Calculated properties

1. BaGe$_{2}$Ni$_{2}$ (space group Cmcm, orthorhombic): DFT-r2SCAN ρλ along the worst axis 29.8 ×10⁻¹⁶ Ω m²
2. Sn2Sb2Te5 (space group P-3m1): r2SCAN+rVV10 ρλ along the worst axis 523 ×10⁻¹⁶ Ω m²
3. GaLa$_{2}$Ru$_{2}$Sn (space group Cm, monoclinic): DFT-r2SCAN ρλ along the worst axis 27.8 ×10⁻¹⁶ Ω m²
4. Mo$_{2}$RuSi (space group Immm, orthorhombic): DFT-r2SCAN ρλ along the worst axis 19.5 ×10⁻¹⁶ Ω m²
5. MoIr2Zn2 (space group Cmmm): DFT-r2SCAN ρλ along the worst axis 14.0 ×10⁻¹⁶ Ω m²
6. Ba$_{2}$CaPd$_{4}$Sb$_{3}$ (space group P$\bar{4}$m2, tetragonal): r2SCAN+rVV10 ρλ along the worst axis 49.6 ×10⁻¹⁶ Ω m²
7. GeRu$_{2}$SiSr$_{2}$ (space group P4mm, tetragonal): DFT-r2SCAN ρλ along the worst axis 120 ×10⁻¹⁶ Ω m²
8. Y2In3Ge3 (space group Pmmm): DFT-r2SCAN ρλ along the worst axis 12.4 ×10⁻¹⁶ Ω m²